crystal  case  theory  remark  result
clean Si(001) 2×1  reaction SiHCl3(g) → SiCl3* + H* (dissociative adsorption) at the two atoms of one dimer (bare Si and bare Si), 2.36 nm² cell  transition-state theory on r2SCAN+rVV10  this method missed its lab check on barriers  log₁₀ of the rate of crossing the barrier from the gas, per free site, in s⁻¹, at p = 1 Torr and T = 400 °C 1.3; log₁₀ of the rate of crossing the barrier from the gas, per free site, in s⁻¹, at p = 1 Torr and T = 600 °C 1.4; log₁₀ of the rate of crossing the barrier from the gas, per free site, in s⁻¹, at p = 1 Torr and T = 800 °C 1.5; log₁₀ of the rate of crossing the barrier from the gas, per free site, in s⁻¹, at p = 1 Torr and T = 1000 °C 1.5; log10(k/s⁻¹) from the adsorbed state at 400 °C 9.7; log10(k/s⁻¹) from the adsorbed state at 600 °C 10.3
amorphous SiO2 surface bearing 4.1 OH per square nanometer  etch step (*O)SiF3 + COF2(g) → *OCOF + SiF4(g) (COF2 breaking the last Si-O back bond; once the site has reacted with 2 HF), at the Si that starts bonded to F at 1.56, F at 1.57, F at 1.57 and O at 1.60 Å, whose 1.60 Å bond breaks, 1.45 nm² cell  transition-state theory on RPBE//r2SCAN+rVV10  r2SCAN+rVV10 missed its lab check on barriers; one patch of a glass that a learned potential made; one site of one small amorphous model; the surface is metastable, as it has a lower form  base-10 logarithm of the reaction rate in s⁻¹ per unoccupied site, starting from the gaseous reactant at 1 Torr and 25 °C -34.6; base-10 logarithm of the reaction rate in s⁻¹ per unoccupied site, starting from the gaseous reactant at 1 Torr and 250 °C -19.6; base-10 logarithm of the reaction rate in s⁻¹ per unoccupied site, starting from the gaseous reactant at 1 Torr and 600 °C -11.5
H-covered Si(001)-2×1  reaction SiH3(g) + H* → SiH4(g) (abstraction by a radical) at a surface Ge atom next to Ge, 2.36 nm² cell  transition-state theory on RPBE//r2SCAN+rVV10  r2SCAN+rVV10 missed its lab check on barriers  log₁₀ of the rate of crossing the barrier from the gas, per free site, in s⁻¹, at p = 1 Torr and T = 400 °C 1.4; log₁₀ of the rate of crossing the barrier from the gas, per free site, in s⁻¹, at p = 1 Torr and T = 600 °C 2.0; log₁₀ of the rate of crossing the barrier from the gas, per free site, in s⁻¹, at p = 1 Torr and T = 800 °C 2.4; log₁₀ of the rate of crossing the barrier from the gas, per free site, in s⁻¹, at p = 1 Torr and T = 1000 °C 2.7